Computed values

AlOBr (Pmmn) / r²SCAN+rVV10+SOC / volume per atom 16.4 A^3/atom
CoS (P4_2/mmc) / HSE / density of states N(E) averaged over approximately E_F ± 0.2 eV 0.579 states/eV per atom / ⟨v_F⟩ 3.867 10⁵ m/s
Y5ScIr3Pd3 (Imm2) / MACE-MPA-0 (machine-learned potential) (remark: without LO-TO splitting) / highest optical phonon frequency at Γ 195 cm-1
MnPdO2 (R-3m) / r²SCAN / density of states N(E) averaged over approximately E_F ± 0.2 eV 0.485 states/eV per atom / ⟨v_F⟩ 3.073 10⁵ m/s / spin polarization around the Fermi energy 43.15 % / highest spin moment of any atom 3.702 μ_B
NbPd2 (Immm), at 3 GPa / HSE / density of states N(E) averaged over approximately E_F ± 0.2 eV 0.477 states/eV per atom / ⟨v_F⟩ 6.870 10⁵ m/s
ordered Zn0.6Mg0.4S0.8Se0.2 (I-4m2) / r²SCAN / hole conductivity effective mass (directional harmonic mean) 0.531 m0
S (Cmcm) / rev-vdW-DF2 / computed bandgap 1.00 eV [expt.: S (Fddd): band gap 2.5 eV]
Pd4Cu3Ga (Cmmm), Cmmm order with 42% unlike pairs / PET-MAD-S 1.6 (machine-learned potential) / Hill-averaged shear modulus G_H 37.44 GPa / polycrystalline Young's modulus (Hill) 103.0 GPa / largest normal-mode wavenumber at the simulation cell's Brillouin-zone center 229.1 cm-1 / total-energy difference E − E(ordered I4/mmm) 4.361 meV atom⁻¹ / ν_VRH 0.376 / aggregate compressional wave velocity V_P 4.213 km s⁻¹
YZnPb (P63/mmc), -0.75% biaxial strain in the (11-20) plane / WC / density of states N(E) averaged over approximately E_F ± 0.4 eV 0.203 states/eV per atom
ordered Cd0.4Mg0.6S0.6Se0.4 (Imm2), (010) in-plane biaxial strain of -1.6% / r²SCAN / volume per atom 24.6 A^3/atom
RhSrO6I (P312) / HSE / volume per atom 13.9 A^3/atom
IrLiSi2O6 (R3) / GGA-PBEsol / volume per atom 8.6 A^3/atom
Cd2Ba (Imma) / rVV10 / density of states N(E) averaged over approximately E_F ± 0.4 eV 0.810 states/eV per atom
Fe3Mn (Pmma), +3% [100] uniaxial strain / GGA-PBEsol / volume per atom 10.9 A^3/atom
CmPt2 (Fd-3m), +1% uniaxial strain along [111] / GGA-PBEsol / volume per atom 18.6 A^3/atom
SnThSe3 (P2_1/m) / MACE-MPA-0 (machine-learned potential) / Hill-averaged shear modulus G_H 21.54 GPa / polycrystalline Young's modulus (Hill) 53.98 GPa / ν_VRH 0.253 / aggregate compressional wave velocity V_P 3.102 km s⁻¹ / aggregate shear-wave velocity V_S 1.784 km s⁻¹ / elastic Debye temperature θ_D 192.4 K
GaB3N4 (Imm2) / r²SCAN+D4 (remark: doubtful) / hole conductivity effective mass (directional harmonic mean) 0.737 m0
Ba2CoPO6 (Fm-3m) / GGA-PBEsol / volume per atom 11.5 A^3/atom
AuCuFe2O4 (P-6m2) / HSE / computed bandgap 1.00 eV
ordered MoS0.25Se0.75Te (Cm), at 4 gigapascals / r²SCAN+rVV10 / volume per atom 21.3 A^3/atom
OII-HfO2, (001) in-plane biaxial strain of -1.5% / GGA-PBEsol / hole conductivity effective mass (directional harmonic mean) 0.973 m0 / total energy per atom referenced to zero strain 6.819 meV atom⁻¹ / mean in-plane normal stress in the tension-positive convention -7.437 GPa
HfAg2Se3 (Cmc2_1) / HSE / computed bandgap 1.53 eV
NiCo (Pmma), at 20 gigapascals / HSE / magnetic moment per atom 1.33 μB/atom [expt.: Co0.5Ni0.5 (alloy, fcc, Fm-3m) at ambient pressure: saturation moment per atom 1.173 μB (298 K)]
NbTl2CsSe4 (I-42m), in the unit cell of CsTl2NbS4 / HSE / mean nearest-neighbour distance 2.725 Å / average Se-site bond length (first coordination sphere) 2.389 Å